According to rev-vdW-DF2, the reaction WCl6* → WCl5* + Cl* on Si-terminated tetragonal WSi2(112) precovered with 3.2 N(CH3)2 per nm² (1.24 nm² cell) has a d(W–Cl) at the transition state for the bond being cleaved of 3.05 angstrom, an abs(ν_imag) at the TS, rigid slab of 30 cm-1, a q_ads(TS), net Bader charge of -1.41 e and a ΔZPE‡ (forward) of 0.00 eV.